{"formula": "ScTi2AlC", "sg": "P4/mmm", "xc": "r2SCAN", "Ti–C nearest-neighbor distance [angstrom]": 2.10, "Sc–C nearest-neighbor distance [angstrom]": 2.20, "Sc–Al nearest-neighbor distance [angstrom]": 2.98}
{"formula": "NiAlSi", "sg": "F-43m", "xc": "r2SCAN", "Ni–Al nearest-neighbor distance [angstrom]": 2.37, "Ni–Si nearest-neighbor distance [angstrom]": 2.37}